First-principles data

Q: What does DFT-HSE06 give for a (010) slab of Al$_{5}$P$_{4}$As in Cm (3.9-Å-thick slab)?
A: The computed bandgap energy is 2.97 eV.

Q: What does DFT-PBEsol give for the Mn-Pt-Ni compound Mn$_{4}$Pt$_{4}$Ni$_{5}$ in I4/m (remark: not the ground state)?
A: The electronic DOS in a window of about ±0.4 eV centered on the Fermi energy is 1.057 states/eV per atom, the near-E$_{F}$ spin polarization is 20.27 % and the maximum site-projected spin moment is 3.202 Bohr magnetons.

Q: What does DFT-PBEsol give for the (100) surface of Pd8Cu2In in C2/m (6.6 Å film)?
A: The electronic DOS in a window of about ±0.2 eV centered on the Fermi energy is 0.962 states/eV per atom.

Q: What does DFT-PBEsol give for a (100) slab of cesium ruthenium oxide (Cs$_{4}$RuO$_{4}$) in I4/m (17.0-Å-thick slab) (remark: not the ground state)?
A: The surface energy σ is 0.33 J/m².

Q: What does SG4 give for the neutral V$_\text{As}$ defect (site 2 of 2) in Sc$_{4}$As$_{3}$Se in Cmmm (relative to the pure elements, supercell of 32 atoms) (remark: doubtful: it includes the strain energy of another functional's geometry)?
A: The E$_{f}$ is 3.32 eV.

Task: estimate the DFT-PBEsol result for the (100) surface of LaNb2Al4 in I4/mmm (14.0 Å film).
Answer: electronic DOS in a window of about ±0.2 eV centered on the Fermi energy 0.714 states/eV per atom

Task: estimate the vdW-DF3-opt1 result for Co₂AuTe₄ (cobalt gold telluride) in I4₁/amd, #141.
Answer: electronic DOS in a window of about ±0.4 eV centered on the Fermi energy 0.436 states/eV per atom

Task: estimate the WC result for the Pb$_\text{Li}$ defect (site 1 of 2) in lithium magnesium manganese fluoride (Li$_{2}$MgMnF$_{6}$) in R3 (1 out of 8) (remark: doubtful: it includes the strain energy of another functional's geometry).
Answer: energy of substitution 5.40 eV